Formula	System	Functional	Remark	Result
H loss from SiH2Cl2* to give SiHCl2* and H* on the Si-terminated (10-12) facet of NbSi2 already carrying 16.3 F adatoms per nm²	A = 1.53 nm²	r2SCAN+rVV10//rev-vdW-DF2	the same calculation in rev-vdW-DF2 missed its lab check on clean surfaces' barriers; the surface itself rearranges; the layer rearranges into a higher form than its reference, and a lower one may exist; an adsorbed state may be short-lived; the layer has a lower arrangement that the search missed; counts from the reactant's rearranged layer; may include a further rebuilding of the surface; no saddle, and the path may rise further	maximum energy along the proposed path relative to the separately adsorbed products 0.19 eV
the reaction HCl* → Cl* + H* on Si-terminated Mo3Si(110) precovered with 11.8 N per nm²	1.35 nm² cell	r2SCAN+rVV10//rev-vdW-DF2	the same calculation in rev-vdW-DF2 missed its lab check on clean surfaces' barriers; the surface itself rearranges; the layer rearranges into a higher form than its reference, and a lower one may exist; the layer has a lower arrangement that the search missed; counts from the reactant's rearranged layer; the top may be too high, as its layer is in a higher form than the reactant's; may include a further rebuilding of the surface; the barrier may be far too high, as the top wasn't joined to the reactant; no saddle, as the path falls straight to the products	maximum energy along the proposed path relative to the separately adsorbed products 3.59 eV
dissociation of adsorbed HI into H and I on the mixed Al/Rh-terminated (110) surface of RhAl at a P precoverage of 7.9 per nm²	A = 1.01 nm²	rev-vdW-DF2	this method missed its lab check on clean surfaces' barriers; the surface itself rearranges; the layer rearranges into a lower form than its reference; the layer has a lower arrangement that the search missed; the search may have missed a lower arrangement of the layer; the products may have a lower form, or attract; no saddle, as the path falls straight to the products; a reactant or product has no intact minimum	maximum energy along the proposed path relative to the separately adsorbed products 0.44 eV
SiH2Cl2* → SiHCl2* + H* on a NiSi(111) slab (Ni/Si-terminated) with a preadsorbed Cp coverage of 1.9 nm⁻²	A = 1.54 nm²	RPBE//rev-vdW-DF2	getting through the layer probably has a higher barrier; no saddle, as the path falls straight to the products	maximum energy along the proposed path relative to the separately adsorbed products 1.36 eV; maximum energy along the proposed reaction path, relative to the gas-phase reactant 0.28 eV
O3(ads) → O2(ads) + O(ads) on Rh(211) at an O precoverage of 7.5 nm⁻²	A = 1.07 nm²	RPBE//rev-vdW-DF2	an adsorbed state may be short-lived; the layer rearranges into a higher form than its reference, and a lower one may exist; no saddle, as the path falls straight to the products	maximum energy along the proposed path relative to the separately adsorbed products 2.14 eV
Si3H8(a) → SiH3SiH2(a) + SiH3(a) on Si-terminated CoSi2(111) with 6.3 adsorbed CH2CHCH2 per nm²	A = 1.12 nm²	RPBE//rev-vdW-DF2	the surface itself rearranges; the layer rearranges into a higher form than its reference, and a lower one may exist; the search may have missed a lower arrangement of the layer; no saddle, and the path may rise further	maximum energy along the proposed path relative to the separately adsorbed products 0.50 eV
reaction IrF* → Ir* + F* on Al/Ir-terminated IrAl(110) precovered with 15.6 Al per nm²	A = 1.02 nm²	rev-vdW-DF2	this method missed its lab check on clean surfaces' barriers; the surface itself rearranges; no saddle, as the path falls straight to the products	maximum energy along the proposed path relative to the separately adsorbed products 0.98 eV
the reaction O3* → O2* + O* on Ru(0001) precovered with 2.9 PF3 per nm²	1.02 nm² cell	optB88-vdW//rev-vdW-DF2	the same calculation in rev-vdW-DF2 missed its lab check on clean surfaces' barriers; an adsorbed state may be short-lived; no saddle was found on the path	maximum energy along the proposed path relative to the separately adsorbed products 6.55 eV